short-circuited W(110)/Pca2_1-Hf0.5Zr0.5O2(001)/W(110) heterostructure, 8 cation monolayers, ordered alloy, bcc W epitaxially strained to the film, abrupt interfaces, single domain, cubic fluorite reference for P, modified top interface (outermost cations all Sc, 1/2 O vacancies per outermost cation), P directed from the film into the top electrode by PBEsol on r2SCAN+rVV10 geometries (remark: the same calculation in HSE06 missed its lab check; the film became distorted at an interface) -> n-type Schottky barrier with polarisation pointing away from the interface 1.17 eV, electron SBH at the interface on the head side of the polarization vector 0.64 eV, hole barrier height for polarization directed away from the interface 2.86 eV, p-type SBH (polarization into the interface) 3.38 eV
shorted MIM capacitor with a wurtzite Al0.67Sc0.33N(0001) dielectric and Mo(110) electrodes, 8 cation planes thick, ordered alloy with zigzag chains of the rarer cation, bcc Mo strained to fit the film, abrupt single-domain model, with Ru in place of the metal of the electrode's first plane at its top interface, polarized away from the top interface by HSE06 band edges on the r2SCAN+rVV10 line-up (remark: this method missed its lab check; an electrode reconstructed) -> n-type Schottky barrier with polarisation pointing away from the interface 1.93 eV, electron SBH at the interface on the head side of the polarization vector 1.70 eV, hole barrier height for polarization directed away from the interface 2.24 eV, p-type SBH (polarization into the interface) 2.47 eV
polar o-phase (Pca21) HfO2(001) capacitor with NiO2-terminated LaNiO3(001) top and bottom electrodes shorted together, film of 8 cation planes, cubic perovskite LaNiO3 strained to match the film, sharp interfaces with a single domain, polarization referenced to cubic fluorite by self-consistent HSE06 on r2SCAN+rVV10 geometries (remark: the same calculation in HSE06 missed its lab check; the electrode is strained by up to 6.6%; an electrode reconstructed; sensitive to spin; a band edge is near the Fermi level in r2SCAN+rVV10, so carriers may spill into the film; a hybrid is unreliable in the metal) -> n-type Schottky barrier with polarisation pointing away from the interface 5.55 eV, electron SBH at the interface on the head side of the polarization vector 5.29 eV, hole barrier height for polarization directed away from the interface 0.57 eV, p-type SBH (polarization into the interface) 0.83 eV
MFM capacitor at V = 0 (film: Pca21 ZrO2 (001), both electrodes: ZrN (111) with Zr termination), 8 cation monolayers, rocksalt ZrN epitaxially strained to the ferroelectric, atomically sharp interfaces, monodomain, P referenced to the Fm-3m fluorite phase by TASK on r2SCAN+rVV10 geometries (remark: the same calculation in HSE06 missed its lab check; the electrode is strained by up to 6.2%; a band edge is near the Fermi level in r2SCAN+rVV10, so carriers may spill into the film; electrons in the film probably pin an interface's barrier) -> n-type Schottky barrier with polarisation pointing away from the interface 0.93 eV, electron SBH at the interface on the head side of the polarization vector 0.09 eV
MFM capacitor at V = 0 (film: Pca21 Hf0.5Zr0.5O2 (001), both electrodes: HfN (111) with Hf termination), thickness: 8 cation planes, alloy: ordered, electrodes: HfN (B1) strained to the film, model: abrupt single-domain, P reference: cubic fluorite by RPBE on r2SCAN+rVV10 geometries (remark: the same calculation in HSE06 missed its lab check; the electrode is strained by up to 5.3%; the film became distorted at an interface) -> n-type Schottky barrier with polarisation pointing away from the interface 0.83 eV, electron SBH at the interface on the head side of the polarization vector 0.34 eV
short-circuited W(110)/Pca2_1-ZrO2(001)/W(110) heterostructure, 8 cation planes thick, bcc W strained to fit the film, abrupt single-domain model, polarization counted from cubic fluorite, with 1/2 N added for each outermost cation at its top interface, polarized away from the top interface by TASK on r2SCAN+rVV10 geometries (remark: the same calculation in HSE06 missed its lab check) -> n-type Schottky barrier with polarisation pointing away from the interface 1.82 eV, electron SBH at the interface on the head side of the polarization vector 2.23 eV, hole barrier height for polarization directed away from the interface 3.31 eV, p-type SBH (polarization into the interface) 2.90 eV
MFM capacitor at V = 0 (film: Pca21 Hf0.5Zr0.5O2 (001), both electrodes: TiB2 (0001) with B termination), 8 cation layers thick, ordered alloy, AlB2-type TiB2 strained to match the film, abrupt interfaces, single domain, polarization relative to cubic fluorite by LDA on r2SCAN+rVV10 geometries (remark: the same calculation in HSE06 missed its lab check) -> electron SBH at the interface on the head side of the polarization vector 2.64 eV, p-type SBH (polarization into the interface) 1.41 eV
MFM capacitor at V = 0 (film: Pca21 Hf0.5Zr0.5O2 (001), both electrodes: TiN (111) with Ti termination), 8 cation planes thick, ordered alloy, rock-salt TiN strained to the film, abrupt single-domain model, polarization relative to cubic fluorite, Mo in place of the metal of the electrode's first plane at the top interface, polarized away from the top interface by TASK on r2SCAN+rVV10 geometries (remark: the same calculation in HSE06 missed its lab check; the film became distorted at an interface) -> n-type Schottky barrier with polarisation pointing away from the interface 1.66 eV, electron SBH at the interface on the head side of the polarization vector 0.53 eV, hole barrier height for polarization directed away from the interface 3.64 eV, p-type SBH (polarization into the interface) 4.77 eV
wurtzite Al0.67Sc0.33N(0001) film sandwiched between Ti-terminated TiN(111) electrodes under short-circuit conditions, 8 cation planes, ordered alloy, zigzag minority-cation chains, rock-salt TiN matched to film, abrupt, single domain, Mo-for-metal swap in the first electrode plane at the top interface, polarized toward the top interface by RPBE on r2SCAN+rVV10 geometries (remark: the same calculation in HSE06 missed its lab check; the electrode is strained by up to 5.6%) -> n-type Schottky barrier with polarisation pointing away from the interface 0.58 eV, electron SBH at the interface on the head side of the polarization vector 1.52 eV, hole barrier height for polarization directed away from the interface 2.44 eV, p-type SBH (polarization into the interface) 1.51 eV
shorted TaC/Hf0.5Zr0.5O2/TaC ferroelectric capacitor (Pca21 film, all layers (001)-oriented), thickness: 8 cation planes, alloy: ordered, electrodes: TaC (B1) strained to the film, model: abrupt single-domain, P reference: cubic fluorite by RPBE on r2SCAN+rVV10 geometries (remark: the same calculation in HSE06 missed its lab check; the electrode is strained by up to 5.3%) -> n-type Schottky barrier with polarisation pointing away from the interface 2.58 eV, electron SBH at the interface on the head side of the polarization vector 1.14 eV, hole barrier height for polarization directed away from the interface 1.59 eV, p-type SBH (polarization into the interface) 3.04 eV
wurtzite Al0.86B0.14N(0001) film sandwiched between Nb-terminated NbN(111) electrodes under short-circuit conditions, t = 8 cation layers, cation-ordered alloy (minority species in zigzag chains), NbN (B1) strained to lattice-match the film, monodomain state by PBEsol with a finer k-mesh on r2SCAN+rVV10 geometries (remark: the same calculation in HSE06 missed its lab check; an electrode reconstructed; an interface reacted) -> n-type Schottky barrier with polarisation pointing away from the interface 1.67 eV, electron SBH at the interface on the head side of the polarization vector 2.07 eV, hole barrier height for polarization directed away from the interface 2.76 eV, p-type SBH (polarization into the interface) 2.36 eV
MFM capacitor at 0 V (ferroelectric: tetragonal P4mm PbZr0.5Ti0.5O3 (001), both electrodes: Ir (001)), 17 cation planes thick, ending in PbO, ordered alloy, fcc Ir strained to fit the film, abrupt single-domain model by PBEsol with a finer k-mesh on r2SCAN+rVV10 geometries (remark: the same calculation in HSE06 missed its lab check) -> n-type Schottky barrier with polarisation pointing away from the interface 1.19 eV, electron SBH at the interface on the head side of the polarization vector 1.27 eV, hole barrier height for polarization directed away from the interface 1.20 eV, p-type SBH (polarization into the interface) 1.12 eV
MFM capacitor at 0 V (ferroelectric: tetragonal P4mm PbTiO3 (001), both electrodes: Ir (001)), 16 cation-plane slab terminated by TiO2 at the bottom and PbO at the top, Ir electrodes (fcc) strained in-plane to the film, abrupt interfaces, single domain, P down (toward the bottom interface) by TASK on r2SCAN+rVV10 geometries (remark: the same calculation in HSE06 missed its lab check; carriers spilled into the film in r2SCAN+rVV10, so barriers and fields reflect a pinned band edge, not the interface) -> n-type Schottky barrier with polarisation pointing away from the interface 0.90 eV, electron SBH at the interface on the head side of the polarization vector -0.52 eV, hole barrier height for polarization directed away from the interface 1.59 eV, p-type SBH (polarization into the interface) 3.01 eV
shorted capacitor of wurtzite Al0.67Sc0.33N (0001) on Mo(110) and under Ti-ended TiN(111), 8 cation planes thick, ordered alloy with zigzag chains of the rarer cation, bcc Mo and rock-salt TiN strained to fit the film, abrupt single-domain model, polarized toward the top interface by TASK on r2SCAN+rVV10 geometries (remark: the same calculation in HSE06 missed its lab check; the top electrode is strained by up to 5.6%) -> n-type Schottky barrier with polarisation pointing away from the interface 1.45 eV, electron SBH at the interface on the head side of the polarization vector 2.14 eV, hole barrier height for polarization directed away from the interface 2.60 eV, p-type SBH (polarization into the interface) 1.90 eV
short-circuited stack of SrO-terminated SrRuO3(001) bottom electrode, tetragonal P4mm PbTiO3 (001) film and Pd(001) top electrode, 17 cation planes thick, ending in TiO2, cubic perovskite SrRuO3 and fcc Pd strained to fit the film, abrupt single-domain model, polarized toward the top interface by spin-polarized r2SCAN+rVV10 on geometries relaxed without spin (remark: the same calculation in HSE06 missed its lab check; sensitive to spin; a band edge is near the Fermi level in r2SCAN+rVV10, so carriers may spill into the film) -> n-type Schottky barrier with polarisation pointing away from the interface 1.29 eV, electron SBH at the interface on the head side of the polarization vector 0.01 eV, hole barrier height for polarization directed away from the interface 0.62 eV, p-type SBH (polarization into the interface) 1.91 eV
shorted MIM capacitor with a wurtzite Al0.67Sc0.33N(0001) dielectric and Pt(111) electrodes, N = 8 cation planes, ordered alloy, minority cation in zigzag chains, fcc Pt strained to the film, abrupt monodomain model, Mo monolayer substituted for the interfacial electrode plane at the top, polarization directed toward the bottom interface by r2SCAN+rVV10 (remark: the same calculation in HSE06 missed its lab check; an electrode reconstructed) -> n-type Schottky barrier with polarisation pointing away from the interface 0.79 eV, electron SBH at the interface on the head side of the polarization vector 2.28 eV, hole barrier height for polarization directed away from the interface 2.62 eV, p-type SBH (polarization into the interface) 1.14 eV
shorted Hf0.5Zr0.5O2 FeCAP (Pca21 phase, (001) orientation) with RuAl(110) on both sides, 8 ML (cation planes), ordered, CsCl-type RuAl strained in-plane to the film, sharp interfaces, single domain, cubic-fluorite reference for P, 1/2 extra O per terminal cation at the top interface, P toward the top interface by r2SCAN+rVV10 (remark: the same calculation in HSE06 missed its lab check) -> n-type Schottky barrier with polarisation pointing away from the interface 1.61 eV, electron SBH at the interface on the head side of the polarization vector 1.64 eV, hole barrier height for polarization directed away from the interface 2.99 eV, p-type SBH (polarization into the interface) 2.97 eV
short-circuited Co(0001)/Pca2_1-HfO2(111)/Co(0001) heterostructure, thickness 6 cation layers, hcp-Co strained to the film's in-plane lattice, single domain, abrupt interfaces, cubic fluorite as the polarization reference by HSE06 band edges on the r2SCAN+rVV10 line-up (remark: this method missed its lab check; an electrode reconstructed) -> n-type Schottky barrier with polarisation pointing away from the interface 2.33 eV, electron SBH at the interface on the head side of the polarization vector 2.47 eV, hole barrier height for polarization directed away from the interface 3.79 eV, p-type SBH (polarization into the interface) 3.66 eV
short-circuited capacitor of (001)-oriented monoclinic HfO2 (space group P21/c) with (110)-oriented rhodium electrodes, 8 cation monolayers, lattice of the polar phase, twofold axis a pointing along the polar phase's long axis, fcc Rh pseudomorphically strained to the film, abrupt interfaces, one domain by PBEsol with a finer k-mesh on r2SCAN+rVV10 geometries (remark: the same calculation in HSE06 missed its lab check) -> ΦBn averaged over both interfaces 1.45 eV, two-interface average hole barrier Φh 2.60 eV
wurtzite ZnO(0001) film sandwiched between N-terminated TiN(111) electrodes under short-circuit conditions, thickness 8 cation planes, NaCl-type TiN strained to the film, monodomain by PBEsol on r2SCAN+rVV10 geometries (remark: the same calculation in HSE06 missed its lab check; an electrode reconstructed; an interface reacted; a band edge may be pinned at the Fermi level) -> n-type Schottky barrier with polarisation pointing away from the interface 0.35 eV, electron SBH at the interface on the head side of the polarization vector 0.04 eV, hole barrier height for polarization directed away from the interface 0.37 eV, p-type SBH (polarization into the interface) 0.67 eV
short-circuited capacitor of (001)-oriented monoclinic Hf0.5Zr0.5O2 (space group P21/c) with (110)-oriented iridium electrodes, 8 cation planes thick, ordered alloy, clamped to the polar phase's lattice, twofold axis a along the polar phase's long axis, fcc Ir strained to fit the film, abrupt single-domain model by LDA on r2SCAN+rVV10 geometries (remark: the same calculation in HSE06 missed its lab check) -> ΦBn averaged over both interfaces 1.71 eV, two-interface average hole barrier Φh 2.06 eV
shorted MIM capacitor with a wurtzite AlN(0001) dielectric and Pt(111) electrodes, 8 cation planes thick, fcc Pt strained to fit the film, abrupt single-domain model, with 1/3 N removed and 1/3 O added for each outermost cation at its top interface, polarized toward the top interface by PBEsol with a finer k-mesh on r2SCAN+rVV10 geometries (remark: the same calculation in HSE06 missed its lab check; an electrode reconstructed) -> n-type Schottky barrier with polarisation pointing away from the interface 2.97 eV, electron SBH at the interface on the head side of the polarization vector 2.22 eV, hole barrier height for polarization directed away from the interface 1.23 eV, p-type SBH (polarization into the interface) 1.97 eV
MFM capacitor at V = 0 (film: Pca21 Hf0.5Zr0.5O2 (001), both electrodes: TaN (111) with Ta termination), film 8 cation planes thick, ordered alloy, rock-salt TaN strained in-plane to the film, abrupt one-domain model, polarization measured against cubic fluorite, O depleted by 1/2 per outermost cation at the top interface, polarization away from the top interface by TASK on r2SCAN+rVV10 geometries (remark: the same calculation in HSE06 missed its lab check; an electrode reconstructed) -> n-type Schottky barrier with polarisation pointing away from the interface 1.57 eV, electron SBH at the interface on the head side of the polarization vector 2.19 eV, hole barrier height for polarization directed away from the interface 3.78 eV, p-type SBH (polarization into the interface) 3.17 eV
wurtzite AlN(0001) film sandwiched between Ti-terminated TiN(111) electrodes under short-circuit conditions, 8 cation planes thick, rock-salt TiN strained to fit the film, abrupt single-domain model, with 1/3 N removed for each outermost cation at its top interface, polarized toward the top interface by PBEsol on r2SCAN+rVV10 geometries (remark: the same calculation in HSE06 missed its lab check; sensitive to spin) -> n-type Schottky barrier with polarisation pointing away from the interface 1.82 eV, electron SBH at the interface on the head side of the polarization vector 1.50 eV, hole barrier height for polarization directed away from the interface 2.40 eV, p-type SBH (polarization into the interface) 2.71 eV